{"formula": "RuNi2Cu2Al5", "sg": "Amm2", "xc": "HSE06", "density of states within about 0.4 eV of the Fermi level [states/eV per atom]": 0.224}
{"formula": "ordered Sn0.25Ge0.5625Si0.1875", "sg": "P1", "case": "neutral missing Ge atom (site 3 of 9), 32-atom supercell, elemental reference states", "xc": "r²SCAN+D3(BJ)", "remark": "doubtful: it includes the strain energy of another functional's geometry", "formation energy [eV]": 1.76}
{"formula": "La2CuO4", "sg": "Cmce", "case": "N substituting for O (6-fold site), on 1 of 16 sublattice sites", "xc": "HSE06", "substitution energy [eV]": 4.21}
{"formula": "Ga3AlN3P", "sg": "P3m1", "case": "neutral Al on the Ga site (site 2 of 6), 48-atom supercell, elemental reference states", "xc": "mBEEF", "remark": "doubtful: it includes the strain energy of another functional's geometry", "formation energy [eV]": -1.00}
{"formula": "In2GaAs2Sb", "sg": "P-3m1", "case": "(10-10) slab, d_slab = 6.8 Å", "xc": "HSE06", "remark": "doubtful: it includes the strain energy of another functional's geometry", "surface energy [J/m²]": 0.39}
{"formula": "CrPd2Au6", "sg": "C2/m", "case": "(001) slab, d_slab = 12.1 Å", "xc": "LDA", "remark": "not the ground state; doubtful: it includes the strain energy of another functional's geometry", "surface energy [J/m²]": 1.81}
{"formula": "TiPd5Si", "sg": "P4/mmm", "case": "neutral Ti on the Si site, 28-atom supercell, elemental reference states", "xc": "HSE06", "remark": "doubtful: it includes the strain energy of another functional's geometry", "formation energy [eV]": 1.46}
{"formula": "Be8HfZr3", "sg": "Fmmm", "xc": "r2SCAN", "density of states within about 0.4 eV of the Fermi level [states/eV per atom]": 0.595, "energy of mixing from Be2Hf and Be2Zr in the P6/mmm structure [meV/atom]": 0.859}